Calculated properties

* YScNiZn [F-43m]: r2SCAN Y 4d PDOS per atom integrated over occupied states 2.6, yttrium 4d band centre (filled states only, Fermi level at zero) -2.01 eV, Sc 3d PDOS per atom integrated over occupied states 1.9, scandium 3d band centre (filled states only, Fermi level at zero) -1.69 eV, Ni 3d PDOS per atom integrated over occupied states 8.9, nickel 3d band centre (filled states only, Fermi level at zero) -1.82 eV
* Cs2LiFe(CN)6 [Fm-3m]: r2SCAN Cs 5p PDOS per atom integrated over occupied states 6.0, barycentre of the filled part of the Cs 5p band referenced to the valence band edge E_v -7.25 eV, Fe 3d PDOS per atom integrated over occupied states 6.6, barycentre of the filled part of the Fe 3d band referenced to the valence band edge E_v -2.29 eV, C 2p PDOS per atom integrated over occupied states 2.6, barycentre of the filled part of the C 2p band referenced to the valence band edge E_v -3.51 eV
* SrAlF5 [P21/c]: r2SCAN Al 3p PDOS per atom integrated over occupied states 0.5, barycentre of the filled part of the Al 3p band referenced to the valence band edge E_v -3.00 eV, F 2p PDOS per atom integrated over occupied states 5.7, barycentre of the filled part of the F 2p band referenced to the valence band edge E_v -1.59 eV
* Cs3NiH5 [P4/mbm]: r2SCAN Cs 5p PDOS per atom integrated over occupied states 6.0, barycentre of the filled part of the Cs 5p band referenced to the valence band edge E_v -9.18 eV, Ni 3d PDOS per atom integrated over occupied states 8.9, barycentre of the filled part of the Ni 3d band referenced to the valence band edge E_v -0.70 eV, H 1s PDOS per atom integrated over occupied states 1.5, barycentre of the filled part of the H 1s band referenced to the valence band edge E_v -2.68 eV
* YMo2Ga2 [I4/mmm]: r2SCAN Y 4d PDOS per atom integrated over occupied states 2.1, yttrium 4d band centre (filled states only, Fermi level at zero) -2.47 eV, Mo 4d PDOS per atom integrated over occupied states 5.3, molybdenum 4d band centre (filled states only, Fermi level at zero) -2.37 eV, Ga 4s PDOS per atom integrated over occupied states 1.0, gallium 4s band centre (filled states only, Fermi level at zero) -7.31 eV
* C9H10ClN3O5Ru [P-1]: r2SCAN+rVV10 N 2p PDOS per atom integrated over occupied states 3.5, barycentre of the filled part of the N 2p band referenced to the valence band edge E_v -5.77 eV, H 1s PDOS per atom integrated over occupied states 0.7, barycentre of the filled part of the H 1s band referenced to the valence band edge E_v -6.24 eV, Cl 3p PDOS per atom integrated over occupied states 5.6, barycentre of the filled part of the Cl 3p band referenced to the valence band edge E_v -1.91 eV
* Y7Au3 [P6_3mc]: r2SCAN Y 4d PDOS per atom integrated over occupied states 2.1, yttrium 4d band centre (filled states only, Fermi level at zero) -1.48 eV, Au 5d PDOS per atom integrated over occupied states 9.5, gold 5d band centre (filled states only, Fermi level at zero) -5.27 eV
* Fe2PtO [C2]: r2SCAN Fe 3d PDOS per atom integrated over occupied states 6.3, iron 3d band centre (filled states only, Fermi level at zero) -3.67 eV, Pt 5d PDOS per atom integrated over occupied states 9.1, platinum 5d band centre (filled states only, Fermi level at zero) -3.41 eV, O 2p PDOS per atom integrated over occupied states 5.1, oxygen 2p band centre (filled states only, Fermi level at zero) -5.37 eV
* C10H14ClMnN5O5 [P-1]: r2SCAN+rVV10 Mn 3d PDOS per atom integrated over occupied states 5.2, barycentre of the filled part of the Mn 3d band referenced to the valence band edge E_v -1.71 eV, C 2p PDOS per atom integrated over occupied states 2.6, barycentre of the filled part of the C 2p band referenced to the valence band edge E_v -6.05 eV, O 2p PDOS per atom integrated over occupied states 4.8, barycentre of the filled part of the O 2p band referenced to the valence band edge E_v -5.00 eV
* Sc3ZrB8 [P6/mmm]: r2SCAN Sc 3d PDOS per atom integrated over occupied states 1.8, scandium 3d band centre (filled states only, Fermi level at zero) -2.57 eV, Zr 4d PDOS per atom integrated over occupied states 2.9, zirconium 4d band centre (filled states only, Fermi level at zero) -3.08 eV, B 2p PDOS per atom integrated over occupied states 2.6, boron 2p band centre (filled states only, Fermi level at zero) -3.73 eV
* C6H6MnN4S2 [P21/c]: r2SCAN+rVV10 Mn 3d PDOS per atom integrated over occupied states 5.2, barycentre of the filled part of the Mn 3d band referenced to the valence band edge E_v -1.94 eV, C 2p PDOS per atom integrated over occupied states 2.5, barycentre of the filled part of the C 2p band referenced to the valence band edge E_v -5.79 eV, N 2p PDOS per atom integrated over occupied states 3.7, barycentre of the filled part of the N 2p band referenced to the valence band edge E_v -4.71 eV
* Mg2Ni2Al [Immm]: r2SCAN Ni 3d PDOS per atom integrated over occupied states 9.0, nickel 3d band centre (filled states only, Fermi level at zero) -1.89 eV, Al 3p PDOS per atom integrated over occupied states 2.9, aluminum 3p band centre (filled states only, Fermi level at zero) -3.37 eV